First-principles data

Task: estimate the HSE06+D3 result for HfP$_2$O$_6$F$_2$ (P$\bar{3}$m1).
Answer: volume 14 Å³/atom

Q: What does r2SCAN give for CdSb$_2$ (Pna2$_1$)?
A: The density is 5.472 g/cm³, the mean distance to the nearest neighbour is 2.809 Å, the lattice constant a is 11.20 Å, the lattice constant b is 6.227 Å, the lattice constant c is 6.193 Å and the mean distance from the Sb site to its 2 nearest neighbours is 2.814 Å.